Calculated properties

crystal & symmetry & theory & calculated band gap [eV] \\
\hline
tetragonal Mn$_{3}$Ta$_{2}$O$_{8}$ & I4$_{1}$/a & RPBE & 1.68 \\
Sc3CrO6 & R-3 & vdW-DF3-opt2 & 1.84 \\